First-principles data

Crystal  System  Functional  Remark  Mean energy of the lowest majority-spin Nb d level in the conduction band (above the valence band edge) [eV]  Bottom of the lowest majority-spin Nb d level in the conduction band (above the valence band edge) [eV]  Top of the lowest majority-spin Nb d level in the conduction band (above the valence band edge) [eV]  Electron filling of the lowest-lying majority-spin niobium d level within the conduction band [%]  Share on Nb of the lowest majority-spin Nb d level in the conduction band [%]
Zn-site-doped ZnO (P63mc, [Nb]/([Nb]+[Zn]) = 2.78%, N_Nb = 1.2×10²¹ cm⁻³)  periodic array of neutral dopants, at the undoped r2SCAN lattice, site symmetry m, no spin-orbit coupling  r2SCAN  not checked against measurements; another form is close in energy, and other methods may prefer it; dopant states pin the Fermi level, so the carrier count is an estimate  2.45  2.33  2.58  86  76
SnO₂:Nb (P42/mnm, 4.17% of the Sn sublattice, [Nb] = 1.1×10²¹ cm⁻³)  periodic dopants in charge state q = 0, undoped lattice parameters from r2SCAN, w/o SOC  r2SCAN  not checked against measurements; dopant states pin the Fermi level, so the carrier count is an estimate  2.57  2.53  2.59  78  74